Computed values

crystal, system, theory, remark, minimum intra-cluster Fe-Fe bond length [Å], shortest distance to a surface O atom [Å], qB(cluster) [e], net spin magnetization of the cluster by Hirshfeld partitioning [μB], adhesion energy relative to the free cluster frozen in its supported geometry (positive = bound) [eV]
Fe_2 on clean RuO2(110), lowest-energy 3D or upright configuration, PBEsol, the slab's magnetism may be an artefact, 2.08, 1.81, 0.87, 5.8, 3.88